Calculated properties

tetragonal intermetallic NiCu2Al (I4/mmm) / MACE-MPA-0 (machine-learned potential) / elastic tensor component C44 87.26 GPa / VRH Poisson's ratio 0.346